Computed values

Within HSEsol, RbPS3 (C2221, No. 20) is found to have a computed energy gap of 3.9 eV. ZrTiO4 (P2/c, No. 13) was studied in DFT-PBE, where its cell volume per atom equals 11 Å^3/atom. TiP2 (Pnma, No. 62) was studied in DFT (r2SCAN), where its compression modulus equals 137 GPa. LaCu12Be (Fm-3c, No. 226) was studied in r²SCAN+rVV10, where its magnetization M equals 0.0 μB/atom. CrTiO2(OH)3 (Cm, No. 8) was studied in r²SCAN+rVV10, where its maximum on-site magnetic moment equals 2.34 Bohr magnetons, its volume magnetization μ_0M equals 0.00 T and its energy advantage of parallel spin alignment over the best alternative arrangement equals -17 meV per magnetic atom. Within DFT-PBE, Ti4Rh (I4/mmm) is found to have a ρ_calc of 6.01 g/cm3, an atomization energy per atom of 5.70 eV per atom and a Fermi-level density of states of 1.50 per eV per atom. Within DFT-PBE, CaNiBN (P4/nmm, No. 129) is found to have an elastic shear modulus of 74 GPa and an elastic modulus of 186 GPa. LiAlO2 (Fd-3m, No. 227) was studied in DFT (r2SCAN), where its magnetization M equals 0.0 μB/atom.